At the PBEsol level, ZrPtGe [F-43m] shows a computed smallest direct gap of 1.872 eV. At the sX-LDA level, SnHgS [Pmn21] shows a computed smallest direct gap of 1.304 eV and a hole mass (harmonic mean over directions) of 0.334 m_e. At the PBE0 level, rock-salt MgSe (6 GPa) shows a computed smallest direct gap of 4.824 eV. Experiment gives MgSe (zinc blende, F-43m) at ambient pressure a band gap of 4.05 eV (300 K). At the SCAN0 level, ZrInCsF6 [C2] shows a computed smallest direct gap of 5.969 eV. According to r2SCAN+rVV10, CdSrO2 [P3121] has a computed smallest direct gap of 1.912 eV. At the HSE06+D3(BJ) level, AgHSe [Aem2] (biaxially strained by +2% in the (100) plane) (remark: doubtful: it relaxed to a cell whose proportions differ from the given one's by over 8%) shows a computed smallest direct gap of 2.642 eV, an energy relative to the unstrained cell of 0.732 meV/atom and a mean in-plane stress, positive in tension of 0.277 GPa. At the HSE06 level, SrCaO4 [C2] shows a computed smallest direct gap of 5.600 eV and a hole mass (harmonic mean over directions) of 1.510 m_e. At the RS-DDH level, AlIn2P2As [P3m1] (biaxially strained by +1% in the (0001) plane) shows a computed smallest direct gap of 1.466 eV. According to HSE06, ordered Mg0.8Zn0.2O [Immm] (8 GPa) has a computed smallest direct gap of 5.843 eV. According to HSE06, AgLaCaSe3 [P21/m] (same cell size and shape as CaLaAgTe3) has a computed smallest direct gap of 2.234 eV. According to vdW-DF3-opt2, CaCdAl8O14 [C2] (+1.5% uniaxial strain along [010]) has a computed smallest direct gap of 3.219 eV. According to HISS, ZnGaScO4 [R3m] (biaxially strained by +1.5% in the (0001) plane) has a computed smallest direct gap of 5.170 eV.